| Compound | Space group | Method | Result | observed |
|---|---|---|---|---|
| orthorhombic NdNb2O6F | Imma | r2SCAN | mean atomic volume 14.3 Å³ per atom | - |
| orthorhombic Hf6NiAl2 | Ama2 | r2SCAN | mass density 11.21 g cm⁻³; E_hull (compound itself excluded from the hull) -26 meV/atom; crystal binding energy relative to isolated atoms 5.92 eV per atom; density of states at the Fermi level 0.72 per eV per atom | - |
| antifluorite Rb2Te | Fm-3m | r2SCAN+rVV10 | mass density 3.26 g cm⁻³; E_hull (compound itself excluded from the hull) 8 meV/atom; crystal binding energy relative to isolated atoms 2.58 eV per atom | Rb2Te (phase not stated): density = 3.62 g/cm³ (pycnometric) |
| O3-Na3Ni2SbO6 | - | r2SCAN+U | mass density 5.17 g cm⁻³; E_hull (compound itself excluded from the hull) -49 meV/atom | - |
| cubic Rh3In | Pm-3m | r2SCAN | mean atomic volume 15.1 Å³ per atom | - |
| orthorhombic PrPt3In2 | Pnma | r2SCAN | mean atomic volume 20.0 Å³ per atom | - |
| cubic ScRhSe | F-43m | the RPA on a second structure type (on r2SCAN's orbitals) | RPA relative energy of the ZrBeSi-type structure 127 meV/atom | - |
| tetragonal FeZn | P4/mmm | the RPA on formation and cohesion (on r2SCAN's orbitals) | E_coh (RPA) 2.73 eV per atom; E_f (RPA) -0.07 eV per atom | - |
| orthorhombic ZrTi2N3(010) surface | Immm | r2SCAN | surface energy σ 1.46 J m-2 | - |
| triclinic SrV8O20 | P1 | r2SCAN+U | mean atomic volume 13.7 Å³ per atom | - |
| CdSnP2 chalcopyrite | - | HSE06 | E_f -0.17 eV per atom | formation enthalpy = -89.8 kJ/mol |
| orthorhombic RuGa2 | Fddd | HSE06 | theoretical VBM–CBM gap 0.59 eV | optical gap = 0.85 eV (300 K, direct) |
| C36 NbZn2(11-20) surface | P63/mmc | r2SCAN | surface energy σ 2.06 J m-2 | - |
| monoclinic Li5TiAs3 | C2/c | HSE06 | mean atomic volume 18.0 Å³ per atom | - |
| tetragonal CaFe2As2 | I4/mmm | r2SCAN | K_0 62 GPa | - |
| orthorhombic CaTi2SnO6 | Amm2 | G₀W₀@r2SCAN, before the exciton | theoretical QP gap E_g (G₀W₀, no e–h interaction) 3.57 eV | - |